- Li₂HfO₃ (100) surface in C2/m, 14.0 Å thick film: HSE06@PBE computed band gap 6.0 eV
- In3PAs2 in Imm2, (010) surface, 19.2 Å film: TPSS electron affinity 4.2 eV
- InTe in I4/mcm, Se incorporated on the Te sublattice, 1 of 16 replaced: DFT-PBEsol (remark: doubtful) substitution energy -0.3 eV
- V₂H in I4₁/amd: LAK density of states within about 0.4 eV of the Fermi level 0.643 states/eV per atom
- SnGeSeTe in R3m: mBJ computed widest gap near the Fermi level 0.664 eV, computed gap between filled and empty levels 0.664 eV
- La2NP in R-3m, O substituting for N, under +1% of biaxial strain in the (0001) plane ({111} on the underlying cubic axes), 1 in 7: SevenNet-0 (machine-learned potential) substitution energy -3.2 eV
- HfSSe, freestanding sheet: HSE06@PBE ionization energy 6.3 eV
- LaZnO₂ in P4/mmm: MACE-MPA-0 (machine-learned potential) (remark: doubtful: the cell and its end members may not have kept one structure) energy of mixing from ZnO and LaO in the F-43m structure -65.46 meV/atom